crystal	space group	case	method	remark	overall reaction energy, normalised to the number of atoms removed [eV]
alpha-AlF3 (01-12), 5-fold coordinated site	-	reaction Al* + 3 F* + 3 Hacac(g) → Al vacancy + Al(acac)3(g) + 3 HF(g) at a top Al atom (originally bonded to 5 F), 1.92 nm² cell	HSE06-D3(BJ)//r2SCAN+rVV10	r2SCAN+rVV10 missed its lab check on which materials etch	4.06
bulk HfF4	C2/c	etch reaction HfF4(s) + 2 CH3COOH(g) → HfF2(CH3COO)2(g) + 2 HF(g)	HSE06-D3(BJ)//r2SCAN+rVV10	only r2SCAN+rVV10 has a lab check's verdict	2.49
fluorinated α-Al2O3(0001) with 10.2 F/nm²	-	reaction Al* + 3 F* + 2 HBr(g) → Al vacancy + AlFBr2(g) + 2 HF(g) at a top Al atom (originally bonded to 3 F and 3 O), in a rebuilt form of the surface, 1.37 nm² cell	rev-vdW-DF2//r2SCAN+rVV10	r2SCAN+rVV10 missed its lab check on which materials etch; the starting site has a lower form; the surface has many rebuilt forms, and lower ones may exist	4.52
Cl-covered monoclinic HfO2(-111), 9.2 Cl atoms/nm²	-	reaction Hf* + 4 Cl* + 4 HCOOH(g) → Hf vacancy + Hf(HCOO)4(g) + 4 HCl(g) at a top Hf atom (originally bonded to 4 O and 3 Cl), 1.31 nm² cell	r2SCAN+rVV10	this method missed its lab check on which materials etch; includes the strain of a crowded layer; may include a rearrangement of the surface	1.34
HfF4 (100) surface	-	reaction Hf* + 4 F* + 4 Hacac(g) → Hf vacancy + Hf(acac)4(g) + 4 HF(g) at a top Hf atom (originally bonded to 6 F), 1.52 nm² cell	r2SCAN+rVV10	this method missed its lab check on which materials etch	3.60
fluorinated ZnO(10-10) in the wurtzite structure, 11.9×10¹⁴ F/cm²	-	reaction Zn* + 2 F* + 2 PMe3(g) → Zn vacancy + ZnF2(PMe3)2(g) at a top Zn atom (originally bonded to 4 F and 1 O), 1.34 nm² cell	ωB97M-V//r2SCAN+rVV10	not checked against measurements; the surface is metastable, as it has a lower form	0.84
bulk solid In2O3	Ia-3	etch reaction 1/2 In2O3(s) + 3 CF3COOH(g) → In(CF3COO)3(g) + 1.5 H2O(g)	RPBE//r2SCAN+rVV10	only r2SCAN+rVV10 has a lab check's verdict	-0.27
GaF3(01-12) surface at its five-coordinated site	-	reaction Ga* + 3 F* + CH3OH(g) → Ga vacancy + GaF2(OCH3)(g) + HF(g) at a top Ga atom (originally bonded to 5 F), 2.01 nm² cell	rev-vdW-DF2//r2SCAN+rVV10	r2SCAN+rVV10 missed its lab check on which materials etch	3.91
InF3 (01-12) surface	-	reaction In* + 3 F* + HNMe2(g) → In vacancy + InF2(NMe2)(g) + HF(g) at a top In atom (originally bonded to 6 F), 1.17 nm² cell	r2SCAN+rVV10	this method missed its lab check on which materials etch	5.46
(-111)-oriented β-ZrF4 surface	-	reaction Zr* + 4 F* + H(Me2amd)(g) → Zr vacancy + ZrF3(Me2amd)(g) + HF(g) (Me2amd = N,N'-dimethylacetamidinate) at a top Zr atom (originally bonded to 6 F), 1.80 nm² cell	RPBE//r2SCAN+rVV10	r2SCAN+rVV10 missed its lab check on which materials etch	1.08